How well do first-principles methods describe Ge4Sb2Te7 (R-3m)?

Density. Calculations give 6.34 g/cm³ with r2SCAN+rVV10 and 6.31 g/cm³ with r2SCAN+D4. Experiment gives 6.408 g/cm³ (trigonal, calculated from lattice parameters).

Lattice constant c. Calculations give 72.6 Å with r2SCAN+rVV10. In the lab it is 72.79 Å (trigonal).

Lattice constant a. Calculations give 4.23 Å with r2SCAN+rVV10. In the lab it is 4.207 Å (trigonal).

Formation energy. Calculations give -0.066 eV/atom with r2SCAN+rVV10, -0.108 eV/atom with rev-vdW-DF2 and -0.057 eV/atom with r2SCAN+D4. In the lab it is -134.9 kJ/mol, or -0.10755 eV/atom (formation enthalpy, layered tetradymite-like, 298 K, silver-saturated, extrapolated from 455-505 K, EMF of galvanic cells).